r²SCAN+D3(BJ) predicts that C16H10CdN4O2 (space group P-1) has a theoretical band gap of 2.63 eV.
MS1 gives Ti2TaNbCo12 (space group P4/mmm) (+1.6% uniaxial strain along [100]) a theoretical band gap of 0.00 eV.
HSE06 gives BaIr (space group R-3m) a theoretical band gap of 0.00 eV.
HSE06 gives La2Ni2O7 (space group Fd-3m) a theoretical band gap of 1.40 eV.
rev-vdW-DF2 predicts that Ag2CoGeSe4 (space group Pmn21) (spins up-up-down-down) has a theoretical band gap of 0.00 eV.
LDA gives AlSI (space group P21/m) a theoretical band gap of 1.14 eV.
AM05 predicts that SnGaSiN3 (space group Cc) has a theoretical band gap of 1.86 eV.
HSE06 predicts that Y2OsPt3Si4 (space group P-4m2) (-2.4% biaxial strain in the (001) plane) has a theoretical band gap of 0.00 eV.